{"compound": "LaB₂C₄", "space_group": "C2/c, #15", "method": "r2SCAN", "density [g/cm³]": 4.10, "energy above competing phases [meV/atom]": 36, "cohesive energy [eV/atom]": 7.01, "states at Fermi level [per eV per atom]": 0.23}
{"compound": "NaPd₂In", "space_group": "I4/mmm, #139", "method": "LDA", "density [g/cm³]": 9.06, "states at Fermi level [per eV per atom]": 0.23}
{"compound": "La₂PdPtP₂", "space_group": "P6̄m2, #187", "method": "r2SCAN", "density [g/cm³]": 8.38, "energy above competing phases [meV/atom]": 2, "cohesive energy [eV/atom]": 5.56, "states at Fermi level [per eV per atom]": 0.24}
{"compound": "Li₃Ge", "space_group": "Fm3̄m, #225", "method": "r2SCAN", "density [g/cm³]": 2.60, "energy above competing phases [meV/atom]": 31, "cohesive energy [eV/atom]": 2.50, "states at Fermi level [per eV per atom]": 0.32}
{"compound": "RbBeF3", "space_group": "Cmc21", "method": "r2SCAN", "density [g/cm³]": 3.13, "energy above competing phases [meV/atom]": -1, "cohesive energy [eV/atom]": 4.81}
{"compound": "monoclinic Zn₃(BO₃)₂", "method": "r2SCAN", "density [g/cm³]": 4.44, "energy above competing phases [meV/atom]": 65, "cohesive energy [eV/atom]": 5.12}
{"compound": "PbBr₂", "space_group": "Fm3̄m, #225", "method": "r2SCAN+rVV10", "density [g/cm³]": 6.23, "energy above competing phases [meV/atom]": 46, "cohesive energy [eV/atom]": 3.03, "experiment": "PbBr2 (Pnma): density 6.68 g/cm³, cohesive energy 167.6 kcal/mol (298 K)"}
{"compound": "WI₂F₆", "space_group": "Fmmm, #69", "method": "optB86b-vdW", "density [g/cm³]": 4.81, "energy above competing phases [meV/atom]": 36, "states at Fermi level [per eV per atom]": 0.19}
{"compound": "CaMgSn₂O₆", "space_group": "R3, #146", "method": "r2SCAN", "density [g/cm³]": 5.40, "energy above competing phases [meV/atom]": 25, "cohesive energy [eV/atom]": 5.12}
{"compound": "YB3O6", "space_group": "Ibam", "method": "r2SCAN+rVV10", "density [g/cm³]": 3.72, "energy above competing phases [meV/atom]": 4, "cohesive energy [eV/atom]": 7.01}
{"compound": "KCuMnS2", "space_group": "I-4m2", "method": "r2SCAN", "density [g/cm³]": 3.61, "energy above competing phases [meV/atom]": -17, "cohesive energy [eV/atom]": 3.81}
{"compound": "orthorhombic CoTe₂", "method": "r2SCAN+rVV10", "density [g/cm³]": 7.90, "cohesive energy [eV/atom]": 3.53, "states at Fermi level [per eV per atom]": 0.26, "experiment": "density 8 g/cm³ (marcasite, from X-ray cell), cohesive energy 3.1 eV per atom (marcasite, atomization enthalpy at 298 K, emf cell)"}
{"compound": "Y₃Pd₂₀Si₆", "space_group": "Fm3̄m, #225", "method": "r2SCAN", "density [g/cm³]": 9.34, "energy above competing phases [meV/atom]": -36, "cohesive energy [eV/atom]": 5.05, "states at Fermi level [per eV per atom]": 0.37}
{"compound": "massicot (PbO)", "method": "r2SCAN", "density [g/cm³]": 9.04, "energy above competing phases [meV/atom]": 11, "cohesive energy [eV/atom]": 4.07, "experiment": "density 9.642 g/cm³ (massicot, X-ray density), cohesive energy 3.4134 eV per atom (yellow, 0 K)"}
{"compound": "BiIrTe", "space_group": "R3", "method": "rev-vdW-DF2", "density [g/cm³]": 12.32, "energy above competing phases [meV/atom]": -57, "experiment": "BiIrTe (pyrite type, Pa-3): density 12.79 g/cm³ (298 K, X-ray density)"}
{"compound": "AgHg2AsI2", "space_group": "I-42d", "method": "r2SCAN+rVV10", "density [g/cm³]": 7.14, "energy above competing phases [meV/atom]": 27, "cohesive energy [eV/atom]": 1.96}
{"compound": "ordered Cd₀.₅Zn₀.₅SiO₃", "space_group": "C2/c, #15", "method": "r2SCAN", "density [g/cm³]": 4.89, "energy above competing phases [meV/atom]": 20, "cohesive energy [eV/atom]": 5.30}
{"compound": "LaSbO₂I₂", "space_group": "Cm, #8", "method": "r2SCAN+rVV10", "density [g/cm³]": 5.79, "energy above competing phases [meV/atom]": 14, "cohesive energy [eV/atom]": 4.63}
{"compound": "full-Heusler YPd₂Bi", "method": "r2SCAN+rVV10", "density [g/cm³]": 10.52, "energy above competing phases [meV/atom]": 95, "cohesive energy [eV/atom]": 4.72, "states at Fermi level [per eV per atom]": 0.27}
{"compound": "Zr2N2Se", "space_group": "P63/mmc", "method": "r2SCAN+rVV10", "density [g/cm³]": 6.32, "energy above competing phases [meV/atom]": -162, "cohesive energy [eV/atom]": 6.80}
{"compound": "AgAuBr₄", "space_group": "I4/mcm, #140", "method": "r2SCAN+rVV10", "density [g/cm³]": 6.41, "energy above competing phases [meV/atom]": 61, "cohesive energy [eV/atom]": 2.38}
{"compound": "NaLi2(NO3)3", "space_group": "C2/c", "method": "r2SCAN", "density [g/cm³]": 2.37, "energy above competing phases [meV/atom]": 11, "cohesive energy [eV/atom]": 3.95}
{"compound": "PdSnSe", "space_group": "Pca2₁, #29", "method": "r2SCAN+rVV10", "density [g/cm³]": 8.08, "energy above competing phases [meV/atom]": -43, "cohesive energy [eV/atom]": 4.08, "states at Fermi level [per eV per atom]": 0.05}
{"compound": "LiCu₂Ge", "space_group": "Fm3̄m, #225", "method": "r2SCAN", "density [g/cm³]": 6.91, "energy above competing phases [meV/atom]": 16, "cohesive energy [eV/atom]": 3.48, "states at Fermi level [per eV per atom]": 0.23}
{"compound": "Pd2Hg", "space_group": "Immm", "method": "r2SCAN+rVV10", "density [g/cm³]": 14.04, "cohesive energy [eV/atom]": 3.42, "states at Fermi level [per eV per atom]": 0.366}
{"compound": "KZnSb", "space_group": "P6₃/mmc, #194", "method": "r2SCAN+rVV10", "density [g/cm³]": 4.12, "energy above competing phases [meV/atom]": -99, "cohesive energy [eV/atom]": 2.30}
{"compound": "Zr₃P₂Te₂", "space_group": "R3̄m, #166", "method": "r2SCAN+rVV10", "density [g/cm³]": 5.99, "energy above competing phases [meV/atom]": 16, "cohesive energy [eV/atom]": 5.65, "states at Fermi level [per eV per atom]": 0.36}
{"compound": "BaIn₄P₄", "space_group": "P3̄m1, #164", "method": "r2SCAN", "density [g/cm³]": 4.89, "energy above competing phases [meV/atom]": 33, "cohesive energy [eV/atom]": 3.36}
{"compound": "ZnGa₂Te₄", "space_group": "P4̄2m, #111", "method": "r2SCAN", "density [g/cm³]": 5.55, "energy above competing phases [meV/atom]": 8, "cohesive energy [eV/atom]": 2.78, "experiment": "ZnGa2Te4 (phase not stated): density 5.674 g/cm³ (X-ray density)"}
{"compound": "Heusler CuAuZn₂", "space_group": "Fm3̄m, #225", "method": "r2SCAN", "density [g/cm³]": 11.49, "energy above competing phases [meV/atom]": 14, "cohesive energy [eV/atom]": 2.72, "states at Fermi level [per eV per atom]": 0.23}
{"compound": "SnS", "space_group": "Ama2, #40", "method": "r2SCAN+rVV10", "density [g/cm³]": 5.13, "energy above competing phases [meV/atom]": 19, "cohesive energy [eV/atom]": 3.77, "experiment": "SnS (Pnma): cohesive energy 682 kJ/mol (heats of formation); SnS (herzenbergite, Pnma): density 5.2 g/cm³ (from X-ray cell)"}
{"compound": "CaCN₂", "space_group": "P6₃/mmc, #194", "method": "r2SCAN", "density [g/cm³]": 2.30, "energy above competing phases [meV/atom]": -450, "cohesive energy [eV/atom]": 5.84, "experiment": "CaCN2 (R-3m): density 2.29 g/cm³ (given as specific gravity)"}